At the transition-state theory on r²SCAN+rVV10 with PBEsol's prefactor level, a single Au atom adsorbed on the Ti(0001) surface at a biaxial tensile strain of 3% (remark: not checked against measurements; only a scale, as the barrier is under 3 kT) shows a hop frequency per pathway in the easiest direction at 250 °C of 9.7e+10 s⁻¹ and a hop frequency per pathway in the easiest direction at 400 °C of 1.8e+11 s⁻¹.

According to HISS, interstitial H near the Si(001)/Al<sub>2</sub>O<sub>3</sub> interface (0.8 Å inside a-Al<sub>2</sub>O<sub>3</sub>, from interface 2, the lower Si(001)/a-Al<sub>2</sub>O<sub>3</sub> interface, bonded to 1 O in the +1 charge state and to 1 Si in the -1 state) (remark: one site in one model; the defect moves or rebonds away from this site; its depth differs with its charge; the same calculation in HSE06 missed its lab check) has an effective correlation energy U_eff at charge state 0 of -2.19 eV.

At the DFT (PBEsol) level, a single Ru adatom at a square-microfacet (A-type) step on Ru(0001) with Co occupying every third site along its edge (remark: functionals disagree on its spin; the added element's arrangement is assumed) shows a distance to the nearest Ru atom at the step's foot of 2.45 Å, a Bader partial charge at the base of the step of -0.04 e and a Hirshfeld local magnetic moment magnitude at the bottom of the step of 0.00 μ_B.

At the PBEsol ΔSCF on r²SCAN+rVV10 geometries level, an N atom (in C6H18N3Ti; bonded to 2 C and Ti; one of 2 alike) of the adsorbed product of the step Ti(NMe2)4 → Ti(NMe2)3* + NMe2* on pristine GaAs (110) facet (at a coverage of 0.74/nm²) (remark: its lab check passed, but had no case like this; the product may have lower forms; less sure, as electrons probably drifted into a level that the hole pulls down) shows a N 1s binding energy (referenced to the vacuum level of the adsorbate-free surface, calibrated to one measured line) of 403.56 eV.

According to r²SCAN+rVV10, the etch step (*Si)GeCl3 → *SiCl + GeCl2(g) (GeCl2 leaving; once the site has reacted with 2 Cl2) on Cl-covered Si<sub>0.5</sub>Ge<sub>0.5</sub>(100) surface (2×1, 1 Cl on each dimer atom) (at the Ge that starts bonded to Cl at 2.18, Cl at 2.18, Cl at 2.20, Cl at 2.77 and Si at 2.53 Å, whose 2.18 Å bond breaks, whose 2.53 Å bond breaks, 1.22 nm² cell) (remark: includes the strain of a crowded layer; one random arrangement of the alloy) has a Si-Cl distance at the transition state (a bond that the reaction forms) of 2.43 Å, a scissile Ge–Cl bond length in the transition structure of 2.62 Å and a scissile Ge–Si bond length in the transition structure of 2.54 Å.

According to ωB97M-V/C-PCM//B3LYP-D4, the aqueous cleavage of the Si-Ge bond of SiH-Ge at a corner of a ten-atom cage cut from silicon and capped with H, as on a (111) face, with Si elsewhere (a cluster model of SiGe) by water (associative route in pure H₂O, 3 explicit waters in addition to the reactants) (remark: this method missed its lab check; rough, as its top isn't a saddle; ωB97M-V's barriers for Ge and SiGe are far above those from measured etch rates) has a maximum Gibbs energy rise from the reactants or any minimum to a later transition state at 25 °C of 132.4 kJ/mol and a log₁₀(k<sub>TST</sub>/s⁻¹) per bond (pure H₂O, 25 °C) of -10.4.

According to DD-PBE0 on HSE06 geometries, the magnesium–silicon complex (Mg<sub>Si</sub>–Si<sub>N</sub>) in beta-Si<sub>3</sub>N<sub>4</sub> in P6<sub>3</sub>/m (charge 0, spin 1/2, on the N site with 3 Si at a mean 1.73 Å, about Cs symmetry, nucleus: N with 3 Si at 1.72 to 1.74 Å, 3.68 Å from the atom with the most spin, mean of 2 alike) has a ¹⁴N isotropic hyperfine coupling constant of 9.17 MHz, a ¹⁴N anisotropic hyperfine constant b (A∥ = a + 2b) of 1.09 MHz, a C<sub>Q</sub>(¹⁴N) of -2.20 MHz and a local spin population from Voronoi analysis of 0.020 electrons.

According to DFT (PBEsol), one copper atom adsorbed on a 1T-phase ZrS<sub>2</sub> monolayer (remark: the same calculation in r2SCAN+rVV10 missed its lab check on metal adatoms) has an adatom binding energy relative to the free atom (negative = bound) of -3.609 eV.

According to DD-PBE0 on HSE06 geometries, the lanthanum–lithium complex (La<sub>Hf</sub>–Li<sub>i</sub>) in monoclinic HfO<sub>2</sub> (charge +1, spin 1/2, about C1 symmetry, nucleus: O with 3 Hf at 2.03 to 2.13 Å, 2.74 Å from the atom with the most spin) has a Fermi contact hyperfine coupling a<sub>iso</sub> of ¹⁷O of -4.06 MHz, an anisotropic part b of the ¹⁷O hyperfine interaction (A∥ = a<sub>iso</sub> + 2b) of -4.17 MHz and a local spin population from Voronoi analysis of 0.022 electrons.

At the DD-r²SCAN level, interstitial hydrogen in zincblende BN (M<sub>tot</sub> = 1 μ_B at q = 0, M<sub>tot</sub> = 0 μ_B at q = -1, metastable state at q = -1) (remark: such values missed their lab check) shows a reorganisation energy λ for q = 0, starting at the q = -1 equilibrium geometry of 1.20 eV, a HR factor, q = 0, starting at the q = -1 geometry of 9.6, an accepting-mode phonon energy ħΩ for charge state 0, along the 0/-1 configuration coordinate of 120 meV, a reorganisation energy λ for q = -1, starting at the q = 0 equilibrium geometry of 1.00 eV, a HR factor, q = -1, starting at the q = 0 geometry of 7.7 and an accepting-mode phonon energy ħΩ for charge state -1, along the 0/-1 configuration coordinate of 127 meV.

According to LC-ωPBE-D3(BJ)/SMD//B3LYP-D4, the aqueous-phase attack of the OH⁻ ion that cleaves the Si–N bond of SiF<sub>3</sub>-N(SiH<sub>3</sub>)<sub>2</sub> (a cluster representing silicon nitride) (4 additional explicit water molecules, 1 M etchant, associative mechanism) (remark: this method missed its lab check) has a relative Gibbs energy of the pre-reactive complex (25 °C, separated reactants as zero) of 35.9 kJ/mol, a Gibbs free energy of TS2 (2 H transfers) relative to the separated reactants at 25 °C of 1.6 kJ/mol, a ΔG(IM2) relative to isolated reactants (adduct, T = 25 °C) of -80.9 kJ/mol, a G(TS3) − G(separated reactants) at 25 °C for Si–N bond breaking with 2 H transfers of -4.2 kJ/mol and a relative Gibbs energy of the post-reaction complex (25 °C, separated reactants as zero) of -94.5 kJ/mol.

According to LC-ωPBE-D3(BJ)/SMD//B3LYP-D4, the aqueous cleavage of the Si-Si bond of SiH(OH)-SiH2 in the ring SiH(OH)(SiH2)5 (a cluster model of amorphous silicon) by HF2⁻ (3 further explicit waters, etchant at 1 mol/L, associative path) (remark: this method missed its lab check) has a maximum Gibbs energy rise from the reactants or any minimum to a later transition state at 25 °C of 77.1 kJ/mol and a log10(k<sub>Eyring</sub>/s⁻¹) per bond at 25 °C with 1 mol/L etchant of -0.7.

According to LAK on r²SCAN geometries, an In atom (bonded to 5 O; 2.60 Å from the defect) at two interstitial H from a split H2 (charge 0; as one H on metal and a hydroxyl; the metals nearest to either H are Zn at 1.6 Å, Zn at 2.5 Å, In at 2.6 Å, In at 2.6 Å and In at 2.8 Å) in amorphous In-Ga-Zn-O (In:Ga:Zn = 1:1:2) (remark: such values missed their lab check, which had only other elements; a learned potential made the glass) has an indium-115 quadrupolar coupling C_Q of -122 MHz.

At the HSE06 on r²SCAN+rVV10 geometries level, a 5-layer stack of H-MoTe2 in AbA BcB AbA BcB CaC stacking (stacking notation starts at the bottom, capitals mark anions) (remark: not checked against measurements) shows a valence band maximum at the Γ point with respect to the top-surface vacuum level of -5.204 eV, a fraction of the VBM probability density in layer 1 from the bottom of 3 %, a fraction of the VBM probability density in layer 2 from the bottom of 16 %, a fraction of the VBM probability density in layer 3 from the bottom of 29 %, a fraction of the VBM probability density in layer 4 from the bottom of 38 % and a fraction of the VBM probability density in layer 5 from the bottom of 14 %.

At the PW6B95-D3(BJ)//ωB97X-D3(BJ) level, gas-phase ligand exchange between Ti(CH<sub>3</sub>)<sub>3</sub>I and Al(CH<sub>3</sub>)<sub>3</sub> to form Ti(CH<sub>3</sub>)<sub>4</sub> and Al(CH<sub>3</sub>)<sub>2</sub>I (remark: not checked against measurements) shows an enthalpy of reaction at 298 K of 30.6 kJ/mol.

According to RPBE, Sn migration by the vacancy mechanism in Nb in Im-3m (path: the lowest for long-range travel, on Nb's site, paired with a vacancy of Nb) (remark: a rival form or path lies close; an unconfirmed saddle; the same calculation in PBEsol missed its lab check) has a lowest principal value of the elastic dipole difference, saddle point minus orientation-averaged ground state (positive = expansive) of -3.4 eV, an intermediate principal value of the saddle-point elastic dipole tensor relative to the orientation-averaged ground state (positive = expansive) of 1.6 eV and a maximum eigenvalue of the elastic dipole difference P<sub>saddle</sub> − ⟨P<sub>gs</sub>⟩, with ⟨ ⟩ the average over orientations (positive = expansive) of 3.3 eV.

At the r²SCAN+rVV10//rev-vdW-DF2 level, the transfer of the cyclopentadienyl ring from adsorbed CpHf(N(CH<sub>3</sub>)<sub>2</sub>)2 to the Hf/N-terminated HfN(100) surface to leave adsorbed Hf(N(CH<sub>3</sub>)<sub>2</sub>)2 (remark: the same calculation in rev-vdW-DF2 missed its lab check; the barrier may be too low, as DFT didn't follow the whole path; a much lower path may exist; DFT didn't follow the whole path) shows an activation energy from the adsorbed reactant of 1.19 eV.

At the ωB97M-V/SMD//B3LYP-D4 level, the third transition state in the aqueous cleavage of the Ti-O bond of TiF3-OSi(OH)3 (a cluster model of a silicate of Ti) by H2O2 (keeping its O-O bond) (3 further explicit waters, etchant at 1 mol/L, a path on which the metal first binds the new group; at this point: H transfer) shows a Wiberg bond order (WBO) of the titanium–oxygen bond to the leaving group of 0.40, a q<sub>IAO</sub>(central Ti) of 1.62 e and a net atomic charge of the leaving O from IAO population analysis of -0.93 e.

According to LC-ωPBE-D3(BJ)/SMD//B3LYP-D4, titanium–oxygen bond rupture by H<sub>2</sub>O<sub>2</sub> in water, with the oxygen–oxygen bond preserved, for the TiF<sub>3</sub>–OSi(OH)<sub>3</sub> cluster representing titanium silicate (1 M etchant, 3 more waters treated explicitly, bond from the metal to the incoming group forms first) (remark: this method missed its lab check; includes the metal's uptake of water; the metal may hold too few waters; forms with a further bridge, which can be much lower, were left out) has a relative Gibbs energy of the pre-reactive complex (25 °C, separated reactants as zero) of -25.8 kJ/mol, a Gibbs free energy change at 25 °C from the separated reactants to transition state 1 (Ti-O bond-forming step) of 2.3 kJ/mol, a relative free energy ΔG of IM1 at 25 °C (bond still intact, new ligand other than water at the metal centre, separated reactants taken as zero) of -20.4 kJ/mol, a Gibbs free energy of the second intermediate (bond intact, new non-water ligand on the metal) relative to the separated reactants at 25 °C of 3.9 kJ/mol, an IM3 free energy (ΔG) measured from the separate reactants at 25 °C with a new group other than water attached to the metal before bond cleavage of -18.2 kJ/mol and a G(INT4) − G(separated reactants), bond intact, new non-aqua group on the metal, 25 °C of -5.7 kJ/mol.

At the DFT (r2SCAN) level, rhodium incorporated on the magnesium sublattice in cubic MgZn<sub>7</sub>Se<sub>8</sub> in F-43m (alloy with an ordered atomic arrangement) shows a nearest-neighbor Rh-Se distance (charge state -1) of 2.49 Å and a rhodium displacement from the lattice site in the -1 charge state of 0.22 Å.

At the PBEsol ΔSCF on r²SCAN+rVV10 geometries level, an Al atom (in CH3AlClO3; bonded to C and Cl, and to 3 O of the surface) of the adsorbed product of the step O-AlMeCl* + O3 → O-AlCl(CH2-OOOH)* (earlier: AlMe2Cl monomer binds at O-H and loses Me as CH4) on hydroxylated α-Al2O3(0001), with 15.3 bridging OH per nm² (coverage 0.73 per nm²) (remark: not checked against measurements; the product may have lower forms) shows an Al 2p3/2 photoelectron binding-energy shift ΔE<sub>b</sub>, taking Al bonded to 2 C and Cl in gaseous AlCl(CH3)2 as zero of -2.55 eV.

According to HSE06 on r²SCAN geometries, an In atom (with a share of the trapped electrons; neighbours O at 2.16, 2.17, 2.22, 2.26 and 2.30 Å; nearest metal In at 3.03 Å; 1.9 Å from the defect) at an O vacancy with one H 2.4 Å away (charge -1; as H on metal; the missing O was bonded to 3 In and 1 Ga; the metals nearest to the vacant site are Ga at 1.4 Å, In at 1.9 Å, In at 2.1 Å, In at 2.5 Å and Ga at 3.4 Å) in InGaZnO<sub>4</sub> (amorphous) (remark: such values missed their lab check, which had only other elements; a learned potential made the glass; it may ionize in a larger cell; metals trap two of the electrons, and in HSE06 such forms are almost never as stable as charge +1; the sign means little, as η is near 1) has an indium-115 quadrupolar coupling C_Q of 83 MHz and an electric field gradient asymmetry parameter of 0.99.

According to B3LYP-D4/C-PCM, the second transition state in the aqueous cleavage of the Si-B bond of SiH2(OH)-BH3⁻ (a cluster model of boron-doped silicon) by F⁻ with NH4⁺ (3 further explicit waters, etchant at 1 mol/L, its parts already together, direct path with no adduct; at this point: 2 H transfers) has a Si–B(leaving group) distance of 2.339 Å and an imaginary frequency (absolute value) of 447 cm⁻¹.

According to LAK on r²SCAN geometries, a Ga atom (neighbours O at 1.88, 1.89, 1.89, 1.92 and 2.24 Å; nearest metal Zn at 2.92 Å; 2.38 Å from the defect) at interstitial H (charge +1; as a hydroxyl; nearest metals Ga at 2.4 Å, Ga at 2.4 Å, Zn at 2.6 Å, Zn at 2.7 Å and In at 2.8 Å) in amorphous In-Ga-Zn-O (In:Ga:Zn = 1:2:1) (remark: such values missed their lab check; a learned potential made the glass; the sign means little, as η is near 1) has a ⁷¹Ga NMR quadrupolar coupling parameter C_Q of 16.5 MHz and an electric field gradient asymmetry parameter of 0.97.

According to DFT (r2SCAN), the carbon–magnesium complex (C<sub>O</sub>–Mg<sub>Hf</sub>) in HfZrO<sub>4</sub> in Pc (polar orthorhombic phase, Hf and Zr in alternate (001) planes, charge -2, on the O site with 2 Hf at 2.04 to 2.14 Å and 1 Zr at 2.17 Å, atom: O with 1 C at 1.53 Å, 1 Mg at 2.03 Å, 1 Zr at 2.10 Å and 1 Hf at 2.73 Å, 1.5 Å from the defect) has a ground-state partial charge on oxygen from Bader analysis of -1.22 e and a Bader charge difference Δq of O (defective minus pristine crystal) of 0.10 e.

At the ωB97M-V//r²SCAN+rVV10 level, the reaction B(C2H5)3(g) + NH2* → NH(B(C2H5)2)* + C2H6(g) (exchange with a surface group; the two bonds swap partners) at a surface Ga atom on otherwise clean (10-10)-oriented GaN surface (neighbouring N atom carrying H, lateral cell area 1.32 nm²) (remark: not checked against measurements) shows an E<sub>ads</sub> before reaction (negative = bound) of -1.73 eV, a net reaction energy including product desorption, from separated reactants to separated products of -1.67 eV, an energy of reaction from isolated reactants to adsorbed products, before any product desorbs of -2.18 eV and a product desorption energy of 0.50 eV.

According to r²SCAN+rVV10, the band of the C-C stretch of CH bonded to two C and Ru (mixed with the bend of CH bonded to two C and Ru; the higher in wavenumber of 2 such; 2 modes per cell) at the reacting site before the step O-Ru(C5H5)(CO)2* + H2O → O-Ru(OH)(CO)2* + CpH (earlier: RuCpEt(CO)2 binds at O-H and loses Et as C2H6) on hydroxylated α-cristobalite SiO<sub>2</sub>(101) (single silanols, 4.9 OH/nm²) (cell area 1.6 nm²) has a d<sub>avg</sub> of the bonds involved in the stretching mode of 1.427 Å, a Cartesian force constant of the bonded pair projected onto the bond axis of 27.8 eV/Å² and a fraction of the band's vibrational character from the assigned motion of 72 %.

According to HSE06 on r²SCAN geometries, an O atom (bonded to 1 In and 3 Zn; 2.89 Å from the defect) at an O vacancy with one H 2.3 Å away (charge -1; as H on metal; the missing O was bonded to 1 In and 3 Zn; the metals nearest to the vacant site are In at 1.9 Å, Zn at 2.0 Å, Zn at 2.2 Å, Zn at 2.2 Å and In at 3.0 Å) in amorphous indium-zinc oxide (1:1 In:Zn) (remark: such values missed their lab check; a learned potential made the glass; it may ionize in a larger cell; metals trap two of the electrons, and in HSE06 such forms are almost never as stable as charge +1) has a ¹⁷O C_Q of 3.74 MHz.

According to RPBE, tetragonal NbAl<sub>3</sub> in I4/mmm (D022 structure, uniaxial tension along [001] at a constant hydrostatic pressure of 4 GPa, all other stress components relaxed, stress and strain measured from the hydrostatic state) has a true stress σ at a tensile strain of 1% of 2.65 GPa, a true stress σ at a tensile strain of 2.5% of 6.46 GPa, a true stress σ at a tensile strain of 5% of 12.3 GPa, a true stress σ at a tensile strain of 7.5% of 17.4 GPa, a true stress σ at a tensile strain of 10% of 21.7 GPa and a true stress σ at a tensile strain of 12.5% of 25.2 GPa.

According to hybrid DFT (HSE06), polar orthorhombic (Pca21) ZrO2 with Al on 6.25% of the cation sites and Cl on 3.12% of the anion sites (stress-free, one quasi-random Zr30Al2O62Cl2 cell, single domain, axis 1 the long one and 3 along the polarization as counted from fluorite) (remark: not checked against measurements) has a piezoelectric strain coefficient d33,f of a laterally clamped film, along c of -5.22 pm/V.

At the DFT (r2SCAN) level, an extra Ag atom in amorphous Ni60Nb40 (relaxed from the largest voids, mean over sites) (remark: this method missed its lab check; a learned potential made the glass; other atoms move most in some hops; single hops understate the barrier to diffusion) shows a minimum single-hop barrier of 1.70 eV.

According to r²SCAN+rVV10, a short-circuited metal-insulator-metal stack (metal: Mo(110), insulator: wurtzite Al<sub>0.67</sub>Sc<sub>0.33</sub>N(0001)) (8 cation planes thick, ordered alloy with zigzag chains of the rarer cation, bcc Mo strained to fit the film, single domain, with 1/3 O added for each outermost cation at its top interface, polarized away from the top interface, at the interface that the polarization points toward) (remark: not checked against measurements; an interface reacted) has a N<sub>contacts</sub>/A for N(film)–Mo(electrode) of 1.2 per nm², a minimum N(film)–Mo(electrode) interatomic distance d<sub>min</sub> of 2.63 Å, a ⟨d⟩ of N(film)–Mo(electrode) contacts of 2.63 Å, a N<sub>contacts</sub>/A for Al(film)–Mo(electrode) of 16.9 per nm², a minimum Al(film)–Mo(electrode) interatomic distance d<sub>min</sub> of 2.74 Å and a ⟨d⟩ of Al(film)–Mo(electrode) contacts of 2.96 Å.